Computed values

3C-SiC (space group F$\bar{4}$3m), point defect Al$_{\mathrm{C}}$ / HSE06 (remark: not checked against measurements) / (+4/+3) defect level above the top of the valence band 0.33 eV / (+4/+3) defect level below the bottom of the conduction band 1.89 eV / (+1/0) defect level above the top of the valence band 1.33 eV / (+1/0) defect level below the bottom of the conduction band 0.90 eV / (0/-1) defect level above the top of the valence band 1.79 eV / (0/-1) defect level below the bottom of the conduction band 0.44 eV; vs measured: SiC (3C, F-43m): defect level above the valence band 270 meV (for Al, 300 K, acceptor, shallowest reported), defect level above the valence band 0.27 eV (for Al, acceptor, shallowest site)
bare GaAs(110), surface Ga atom (bonded to 3 As, and to O of the adsorbate; 0.5 Å below the adsorbate-free surface's top heavy atom) beside intact adsorbed acetic acid, coverage 0.74 per nm² / HSE06 ΔSCF on r²SCAN+rVV10 geometries (remark: its lab check passed, but had no case like this) / Ga 2p3/2 binding energy shift relative to the substrate peak 0.20 eV
zinc-blende Si$_{0.5}$Ge$_{0.5}$, point defect Si$_{\mathrm{i}}$, atomically ordered alloy, net magnetization 1 μB/cell (q = +1), 0 μB/cell (q = 0) / HSE06 + one-dimensional multiphonon theory (remark: one charge is never the lowest (negative U); one vibration describes it poorly; from an extrapolated curve; other routes probably dominate; such values missed their lab check badly, and real capture can be far faster) / direct nonradiative multiphonon electron capture cross section at T = 300 K, initial charge state +1 5.8e-20 cm² / direct nonradiative multiphonon electron capture cross section at T = 150 K, initial charge state +1 2.2e-23 cm² / direct nonradiative multiphonon electron capture cross section at T = 450 K, initial charge state +1 2.7e-18 cm² / direct multiphonon electron capture coefficient at 300 K for the defect in charge state +1 1.2e-12 cm³/s / E$_a$ of the electron capture cross section around 300 K, defect initially in charge state +1 0.27 eV
Hf3Au2Al (space group Fd-3m), r2SCAN structure / r²SCAN + SOC / Sharvin conductance per unit area through the (001) plane 0.213 ×10¹⁵ S/m² / Sharvin conductance per unit area through the (110) plane 0.214 ×10¹⁵ S/m² / Sharvin conductance per unit area through the (111) plane 0.212 ×10¹⁵ S/m²
amorphous HfO$_2$ with 6.7 OH/nm², HfCl4 adsorbed on a full inhibitor layer of ethanol (bound by EtOH + OH* → C2H5O* + H2O; 5.9 per nm²), surface cell area 1.19 nm² / transition-state theory on HSE06-D3(BJ)//r²SCAN+rVV10 (remark: not checked against measurements; one patch of a glass that a learned potential made; with estimated vibrations) / E$_a$(molecular desorption, 250 °C) in the Arrhenius rate law 0.63 eV / log10(k$_{des}$/s⁻¹) for molecular desorption at 150 °C 8.9 / log10(k$_{des}$/s⁻¹) for molecular desorption at 250 °C 10.4 / log10(k$_{des}$/s⁻¹) for molecular desorption at 350 °C 11.3
Si, point defect C$_{\mathrm{i}}$, charge -1, spin 1/2, about Cs symmetry, nucleus: Si with 4 Si at 2.32 to 2.36 Å, 3.68 Å from the atom with the most spin, mean of 2 alike / DD-PBE0 on HSE06 geometries / local spin population from Voronoi analysis 0.026 electrons
B-Ta2O5 (space group C2/c), Nb on Ta's site / DD-RSH-CAM (remark: this charge state isn't settled) / minimum Nb–O interatomic distance in charge state +2 1.78 Å / displacement of Nb from the lattice site in charge state +2 0.24 Å / minimum Nb–O interatomic distance in charge state 0 1.79 Å / displacement of Nb from the lattice site in charge state 0 0.02 Å / minimum Nb–O interatomic distance in charge state -1 1.81 Å / displacement of Nb from the lattice site in charge state -1 0.04 Å
[Ta(NO$_2$)(OH)$_4$(H$_2$O)] dissolved in water, distorted octahedral, singlet, ligand bound by 1 O; ligand, in any protonation state: nitrite / ωB97M-V/SMD//B3LYP-D4 with no outer waters / energy of the highest occupied molecular orbital -9.825 eV / LUMO eigenvalue (state may have diffuse character) 0.567 eV / Gibbs energy of solvation in a continuum solvent -124.8 kJ/mol / dipole moment 7.81 D
the gas-phase reaction Mg(iPr)Cl → MgCl + iPr / a collision-limit estimate on ωB97M(2)//PBE0-D3(BJ) (remark: not checked against measurements) / upper-bound log10 k(p→∞) at 200 °C, with k in s⁻¹ -4.7 / upper-bound log10 k(p→∞) at 300 °C, with k in s⁻¹ -0.7 / upper-bound log10 k(p→∞) at 400 °C, with k in s⁻¹ 2.1
acid dissociation [WO$_2$(C$_6$H$_4$O$_2$)(OH)(H$_2$O)]⁻ ⇌ [WO$_3$(C$_6$H$_4$O$_2$)(H$_2$O)]²⁻ + H⁺ in aqueous solution, ligand, in any protonation state: catecholate / ωB97M-V/SMD//B3LYP-D4 with no outer waters and a literature proton hydration energy (remark: this method missed its lab check; the method's mean absolute error on like measurements is 4.1 log units) / pKa (25 °C) 10.3 / standard Gibbs energy of reaction (Δ$_r$G°) at 25 °C 58.7 kJ/mol
F interstitial in amorphous In-Zn-O (In:Zn = 1:5), site where it relaxes to a fluoride ion in charge state -1, F coordinated to two In atoms at 2.13 and 2.38 Å, E$_F$ at the CBM, relative to ½F$_2$ / HISS (remark: a learned potential made the glass; not checked against measurements; one site in one model) / ΔE$_f$ (charge -1) -4.03 eV
gas-phase dissociative electron attachment e⁻ + Hf(NH2)2(NMe2)2 → Hf(NH2)(NMe2)2 + NH2⁻ / ωB97M-V//ωB97X-D3(BJ) (remark: not checked against measurements) / thermochemical threshold at 0 K 3.98 eV